| formula | system | theory | net spin on all the Mg atoms [electrons] | net spin on all the O atoms [electrons] | net spin on all the Ti atoms [electrons] |
|---|---|---|---|---|---|
| periclase (magnesia) | vacancy–Ti defect pair (V(Mg)–Ti(Mg)), spin-1/2 center with charge -1, near-Cs symmetry | DD-PBE0 on HSE06 geometries | 0.01 | 0.09 | 0.90 |